Calculated properties

Si vacancy near the Ge/Si(001) interface with the Ge pseudomorphic, 3.4 Å into the Si from interface 1, Si coordination 4 by HSE06 (remark: one site in one model; shallow levels aren't counted) => thermodynamically stable charge state across the entire band gap of Ge -2 e
Ge dangling bond with three O back-bonds plus an added F atom near the interface between GeO2 and Ge(110), in the amorphous GeO2, 2.0 Å away from interface 2 by HSE06 (remark: one site in one model; shallow levels aren't counted; a lower structure may be missing) => thermodynamically stable charge state across the entire band gap of Ge 0.00 e